* TeMoO6 (P4/mmm), at 20 GPa: PBE lattice parameter along the a axis 5.223 Å, lattice constant c 3.695 Å, crystal density 5.263 g/cm³, mean nearest-neighbour (NN) spacing 1.846 Å, shortest Mo–neighbor distance in the first coordination shell 1.846 Å, d_max from Mo to its first coordination shell 1.848 Å